Computed values

compound & symmetry & case & theory & remark & result \\
\hline
3C-SiC & - & - & WC & - & highest Gamma-point phonon wavenumber of the calculated cell 817.6 cm⁻¹; ΔE_mix vs. Fd3̄m Si and Fd3̄m C -264.8 meV atom⁻¹ \\
Hf₃SiO₈ & Immm, no. 71 & - & MACE-MPA-0 (machine-learned potential) & - & highest Gamma-point phonon wavenumber of the calculated cell 808.5 cm⁻¹; E_mix (ref. HfO₂ and SiO₂, both P42/mnm) 108.3 meV atom⁻¹ \\
MgSnO₃ & C2/m, no. 12 & - & PBE & - & highest Gamma-point phonon wavenumber of the calculated cell 657.6 cm⁻¹ \\
Cs4NaLiGa2Cl12 & R3m & - & MACE-MPA-0 (machine-learned potential) & - & highest Gamma-point phonon wavenumber of the calculated cell 286.7 cm⁻¹; E_mix (ref. Cs₂LiGaCl₆ and Cs₂NaGaCl₆, both R3̄m) 0.085 meV atom⁻¹ \\
BaSrCd₄P₄ & C2/m, no. 12 & - & r2SCAN & - & highest Gamma-point phonon wavenumber of the calculated cell 283.7 cm⁻¹; E_mix (ref. BaCd₂P₂ and SrCd₂P₂, both P3̄m1) 5.674 meV atom⁻¹ \\
CsRbNa₂H₄O₄ & Cm, no. 8 & - & PBE+D4 & - & highest Gamma-point phonon wavenumber of the calculated cell 3707 cm⁻¹ \\
LaScGe2Si2 & P2 & - & PET-OMAD-S (machine-learned potential) & - & highest Gamma-point phonon wavenumber of the calculated cell 402.1 cm⁻¹ \\
rock-salt BaS & - & - & PBE & - & highest Gamma-point phonon wavenumber of the calculated cell 171.2 cm⁻¹ \\
Ga6SeS5 & - & sheet & MACE-MPA-0 (machine-learned potential) & - & highest Gamma-point phonon wavenumber of the calculated cell 317.2 cm⁻¹ \\
ordered Al₀.₇₅Ga₀.₂₅P & P4̄3m, no. 215 & - & r2SCAN & - & highest Gamma-point phonon wavenumber of the calculated cell 439.1 cm⁻¹; E_mix (ref. AlP and GaP, both F4̄3m) 2.593 meV atom⁻¹ \\
Sr₂SnRuO₆ & I4/m, no. 87 & - & SevenNet-0 (machine-learned potential) & not the ground state & highest Gamma-point phonon wavenumber of the calculated cell 707.3 cm⁻¹ \\
ordered Sn₀.₅Si₀.₅C & P4̄m2, no. 115 & - & PBEsol & - & highest Gamma-point phonon wavenumber of the calculated cell 711.3 cm⁻¹; E_mix (ref. SnC and SiC, both F4̄3m) 98.77 meV atom⁻¹ \\
ordered ZnSe₀.₇₅S₀.₂₅ & Pm3̄m, no. 221 & - & PET-OMat-S (machine-learned potential) & - & highest Gamma-point phonon wavenumber of the calculated cell 176.3 cm⁻¹ \\
NaLiNb2O6 & R3 & - & r2SCAN & - & highest Gamma-point phonon wavenumber of the calculated cell 905.1 cm⁻¹; E_mix (ref. LiNbO₃ and NaNbO₃, both R3c) 16.73 meV atom⁻¹ \\
Mg3BeO4 & Cm & - & MACE-MPA-0 (machine-learned potential) & - & highest Gamma-point phonon wavenumber of the calculated cell 677.4 cm⁻¹ \\
Ca₃Ag₃As₂P & P6̄2m, no. 189 & - & LDA & - & highest Gamma-point phonon wavenumber of the calculated cell 253.6 cm⁻¹; E_mix (ref. CaAgAs and CaAgP, both P6̄2m) 3.789 meV atom⁻¹ \\